non-crystalline Hf2Si2O5N2, reaction Si-O + HBr → Si-Br + H-O of one molecule with one Si-O bond, at one 1.67 Å bond picked as typical, with the attacked Si bonded to 2 O and 2 N, and the leaving O to 2 Si at an angle of 129° to the bond; PBE0-D3(BJ) on r²SCAN+rVV10 geometries (remark: barely checked against measurements; a learned potential made the glass; other bonds change too; probably about 0.2 eV too low, to judge by coupled cluster on molecules; the search is unsure in glasses with a metal; the highest of 2 saddles; includes the molecule's move from another atom, where it may react more easily); activation energy relative to the molecule's lowest-energy state next to the bond 0.11 eV
diffusion of the interstitial N along the coincidence interface of Al-terminated θ-CuAl2(001) with TiN(001), matched at 1:4 surface cells, rotated by 0°, TiN strained by 0.3% and 0.3%; RPBE (remark: the same calculation in r2SCAN missed its lab check; an idealized interface); energy barrier to migration along [010] 1.63 eV; energy barrier to migration along [-100] 1.63 eV; excess migration barrier over bulk for the easiest direction 0.14 eV; migration barrier in the easiest direction minus the bulk's, plus the segregation energy 0.18 eV
the second transition state in the aqueous cleavage of the Si-C bond of SiF3-CH2F (a cluster model of a low-k film, as made or after a plasma) by F⁻, 3 further explicit waters, etchant at 1 mol/L, associative path; at this point: Si-O forms; B3LYP-D4/C-PCM; Si-C bond distance (bond to the leaving group) 1.905 angstrom; imag. freq. (abs. value) 69 cm⁻¹; forming Si–O bond distance 2.787 angstrom; forming bond–leaving group bond angle 77 deg
gaseous MoO2Et, name: ethyldioxomolybdenum; G0W0@ωB97X-D3(BJ)//ωB97X-D3(BJ) (remark: not checked against measurements); vertical ionization energy from occupied level 1 (counted from the HOMO, degenerate levels as one) 8.4 eV; vertical ionization energy from occupied level 2 (counted from the HOMO, degenerate levels as one) 10.3 eV; vertical ionization energy from occupied level 3 (counted from the HOMO, degenerate levels as one) 10.7 eV; vertical ionization energy from occupied level 4 (counted from the HOMO, degenerate levels as one) 11.5 eV; vertical ionization energy from occupied level 5 (counted from the HOMO, degenerate levels as one) 11.9 eV; vertical ionization energy from occupied level 6 (counted from the HOMO, degenerate levels as one) 12.1 eV
copper adatom on aluminum (111); transition-state theory on RPBE with r²SCAN+rVV10's prefactor (remark: the same calculation in r2SCAN+rVV10 missed its lab check on barriers; the prefactor is assumed, and may be tenfold off); exchange rate per path with a surface atom at 25 °C 31000 s⁻¹; exchange rate per path with a surface atom at 100 °C 1.2e+06 s⁻¹; exchange rate per path with a surface atom at 250 °C 7.9e+07 s⁻¹; exchange rate per path with a surface atom at 400 °C 8e+08 s⁻¹
clean ruthenium (0001) surface, ordered monolayer of the phosphonic acid C7H9O3P (R-PO(OH)2 → RPO3H* + ½ H2, R = benzyl), 3.97 molecules per nm², 2 per cell; BEEF-vdW on rev-vdW-DF2 geometries (remark: this kind of calculation missed its lab check; such changes were mostly too negative); work-function modification Δϕ due to the coating -2.13 eV
a-InGaZnO4 (6.9 OH/nm²), N atom (in C4H12HfN2; bonded to 2 C and Hf) of the adsorbed product of the step O-H* + O-Hf(NMe2)3* → (O)2Hf(NMe2)2* + HNMe2 (earlier: Hf(NMe2)4 binds at O-H and loses NMe2 as HNMe2), coverage 0.86 per nm²; r²SCAN ΔSCF on r²SCAN+rVV10 geometries (remark: its lab check passed, but had no case like this; one small patch, and a learned potential made the glass; the surface is metastable, as it has a lower form; the product may have lower forms); N 1s BE (vs. E_vac of the adsorbate-free surface, one-point calibration to experiment) 402.26 eV
rutile titania, Re atom occupying a Ti lattice site, net spin 0 μB at charge +3 and 1 μB at charge +2; HSE06 hybrid DFT (remark: depends on the cell's size; such barriers missed their lab check, and real ones can be far lower); activation barrier for capture of an electron at charge +3, Marcus model 0.07 eV
one N atom on free-standing graphene with a divacancy rebuilt as three pentagons and three heptagons; HSE06-D3(BJ) on r²SCAN+rVV10 geometries (remark: barely checked against measurements); E_ads at the preferred site (vs. isolated atom, > 0 if bound) 3.96 eV; E_ads(½ N2) at the deepest site 0.91 eV; energy relative to an adatom on the pristine sheet, at its deepest site -3.55 eV
gaseous SnMeI2, name: diiodo(methyl)tin; binary-encounter-Bethe (BEB) theory on Hartree-Fock orbitals with an ωB97M-V threshold (remark: this method missed its lab check); peak electron-impact TICS 17.4 Å²
TiSi2 (Cmcm), Ir on Si's site, the lowest of the inequivalent sites; r2SCAN meta-GGA; partial charge on iridium from Bader analysis -1.64 e; atomic magnetic moment of iridium 0 μB; trace of the relaxation volume tensor 2.6 Å³; closest Ir-Si contact 2.47 angstrom; closest Ir-Ti contact 2.64 angstrom
polar orthorhombic (Pca21) Hf0.75Zr0.25O2 with Gd on 12.5% of the cation sites and compensating vacancies on 3.12% of the O sites, stress-free, one quasi-random Hf21Zr7Gd4O62 cell, single domain, axis 1 the long one and 3 along the polarization as counted from fluorite; DFT-LDA (remark: not checked against measurements); piezoelectric tensor component e33 -0.92 C/m2; piezoelectric tensor component e31 0.05 C/m2; piezoelectric tensor component e32 -1.02 C/m2; piezoelectric tensor component e15 0.25 C/m2; piezoelectric tensor component e24 0.81 C/m2